Formula & Symmetry & experiment & Functional & Result \\
\hline
Na$_{3}$Ni$_{3}$MnO$_{8}$ & C2/m, no. 12 & - & r²SCAN+U & calculated density 4.54 g/cm3; decomposition energy ΔE$_{d}$ (compound minus competing phases) 11 meV/atom \\
GdC4 & P21/c & - & DFT-r2SCAN & calculated density 5.83 g/cm3; D(E$_{F}$) 0.29 per eV per atom \\
Mg2Ga2O5 & C2/m & - & DFT-r2SCAN & calculated density 4.93 g/cm3; decomposition energy ΔE$_{d}$ (compound minus competing phases) 41 meV/atom; E$_{coh}$ 5.06 eV/atom \\
KNpTe2 & R-3m & - & DFT-PBE & calculated density 5.88 g/cm3; decomposition energy ΔE$_{d}$ (compound minus competing phases) -68 meV/atom; E$_{coh}$ 3.65 eV/atom; D(E$_{F}$) 1.46 per eV per atom \\
LiMn2Cl4 & P-3m1 & - & r²SCAN+U+rVV10 & calculated density 2.81 g/cm3; decomposition energy ΔE$_{d}$ (compound minus competing phases) 102 meV/atom \\
Rb$_{2}$VCl$_{4}$F & P4/mmm, no. 123 & - & r²SCAN+U & calculated density 2.80 g/cm3; decomposition energy ΔE$_{d}$ (compound minus competing phases) -19 meV/atom \\
LaCo3Ga2 & P6/mmm & - & DFT-r2SCAN & calculated density 7.97 g/cm3; decomposition energy ΔE$_{d}$ (compound minus competing phases) 176 meV/atom; E$_{coh}$ 4.20 eV/atom; D(E$_{F}$) 0.52 per eV per atom \\
FeSi(PO$_{4}$)$_{2}$ & C2/m, no. 12 & - & r²SCAN+U & calculated density 3.67 g/cm3; decomposition energy ΔE$_{d}$ (compound minus competing phases) 41 meV/atom \\
La$_{3}$ThPSe$_{5}$ & Pmn2$_{1}$, no. 31 & - & r²SCAN+rVV10 & calculated density 6.55 g/cm3; E$_{coh}$ 5.79 eV/atom \\
RhO(OH) (rhodium oxyhydroxide) & R3m, no. 160 & - & r²SCAN+rVV10 & calculated density 6.15 g/cm3; E$_{coh}$ 4.47 eV/atom \\
(C$_{4}$H$_{8}$S$_{2}$)(Br$_{2}$) & P$\bar{1}$, no. 2 & - & r²SCAN+D4 & calculated density 2.21 g/cm3 \\
indium monotelluride-II & - & InTe (tetragonal, I4/mcm): density 6.29 g/cm³ & DFT-r2SCAN & calculated density 6.66 g/cm3; E$_{coh}$ 2.72 eV/atom; D(E$_{F}$) 0.46 per eV per atom \\
LaThS$_{3}$ & R3c, no. 161 & - & r²SCAN+rVV10 & calculated density 5.43 g/cm3; decomposition energy ΔE$_{d}$ (compound minus competing phases) 200 meV/atom; E$_{coh}$ 6.18 eV/atom; D(E$_{F}$) 0.46 per eV per atom \\
Hf$_{4}$CoZn$_{3}$ & Im$\bar{3}$m, no. 229 & - & DFT-r2SCAN & calculated density 11.63 g/cm3; decomposition energy ΔE$_{d}$ (compound minus competing phases) 38 meV/atom; E$_{coh}$ 4.57 eV/atom; D(E$_{F}$) 0.59 per eV per atom \\
La2Ni3Th2O10 & I4/mmm & - & DFT-r2SCAN & calculated density 8.75 g/cm3; decomposition energy ΔE$_{d}$ (compound minus competing phases) 206 meV/atom; E$_{coh}$ 6.42 eV/atom \\
CsNiCl$_{3}$ (cesium nickel trichloride) & P6$_{3}$/mmc, no. 194 & - & r²SCAN+U+rVV10 & calculated density 3.82 g/cm3; decomposition energy ΔE$_{d}$ (compound minus competing phases) -57 meV/atom \\
Rb$_{2}$NaLuCl$_{6}$ & Fm$\bar{3}$m, no. 225 & - & DFT-PBE & calculated density 3.15 g/cm3; decomposition energy ΔE$_{d}$ (compound minus competing phases) -3 meV/atom; E$_{coh}$ 3.66 eV/atom \\
BaUIr$_{2}$ & R$\bar{3}$m, no. 166 & - & DFT-HSE06 & calculated density 11.85 g/cm3 \\
BaAgGe3 & I4mm & - & DFT-r2SCAN & calculated density 6.67 g/cm3; decomposition energy ΔE$_{d}$ (compound minus competing phases) 46 meV/atom; E$_{coh}$ 3.65 eV/atom; D(E$_{F}$) 0.22 per eV per atom \\
α-magnesium bismuthide & - & density 5.94 g/cm³ (hexagonal) & DFT-r2SCAN & calculated density 5.87 g/cm3; decomposition energy ΔE$_{d}$ (compound minus competing phases) 10 meV/atom; E$_{coh}$ 2.25 eV/atom \\
MnTcBr$_{6}$ & P$\bar{3}$1m, no. 162 & - & r²SCAN+U & calculated density 4.12 g/cm3; decomposition energy ΔE$_{d}$ (compound minus competing phases) 8 meV/atom \\
α-silver metavanadate & - & AgVO3 (orthorhombic): density 5200 kg/m³, or 5.2 g/cm³ & DFT-r2SCAN & calculated density 4.76 g/cm3; decomposition energy ΔE$_{d}$ (compound minus competing phases) 5 meV/atom; E$_{coh}$ 5.06 eV/atom \\
SrMn$_{2}$N$_{2}$ & I4/mmm, no. 139 & - & DFT-r2SCAN & calculated density 5.57 g/cm3; E$_{coh}$ 4.21 eV/atom \\
Hg$_{3}$Te$_{2}$I$_{2}$ & Imma, no. 74 & Hg3Te2I2 (phase not stated): density 7.08 g/cm³ (powder) & r²SCAN+D3 & calculated density 7.23 g/cm3; decomposition energy ΔE$_{d}$ (compound minus competing phases) 24 meV/atom \\
CsSrCl$_{3}$ (cesium strontium chloride) & Cmcm, no. 63 & - & DFT-PBE & calculated density 3.03 g/cm3; decomposition energy ΔE$_{d}$ (compound minus competing phases) 13 meV/atom; E$_{coh}$ 3.67 eV/atom \\
Si3KrO6 & I41/amd & - & DFT-r2SCAN & calculated density 2.82 g/cm3; E$_{coh}$ 5.73 eV/atom \\
Li$_{2}$Fe$_{4}$O$_{7}$ & P1, no. 1 & - & r²SCAN+U & calculated density 4.61 g/cm3; decomposition energy ΔE$_{d}$ (compound minus competing phases) 69 meV/atom \\
Ba$_{2}$V$_{3}$O$_{9}$ & P2$_{1}$, no. 4 & - & r²SCAN+U & calculated density 4.54 g/cm3; decomposition energy ΔE$_{d}$ (compound minus competing phases) -1 meV/atom \\
Zr$_{2}$SBr$_{2}$ & R$\bar{3}$m, no. 166 & - & r²SCAN+rVV10 & calculated density 5.66 g/cm3; E$_{coh}$ 5.18 eV/atom; D(E$_{F}$) 0.068 per eV per atom \\
CuCoF6 & C2/m & - & r²SCAN+U & calculated density 4.05 g/cm3; decomposition energy ΔE$_{d}$ (compound minus competing phases) 10 meV/atom \\
LiHfOsSb & F$\bar{4}$3m, no. 216 & - & DFT-r2SCAN & calculated density 12.53 g/cm3; decomposition energy ΔE$_{d}$ (compound minus competing phases) 121 meV/atom; E$_{coh}$ 5.17 eV/atom \\
Sc$_{2}$MgGe$_{2}$ & P4/mbm, no. 127 & - & DFT-r2SCAN & calculated density 4.47 g/cm3; decomposition energy ΔE$_{d}$ (compound minus competing phases) -15 meV/atom; E$_{coh}$ 4.27 eV/atom; D(E$_{F}$) 0.28 per eV per atom \\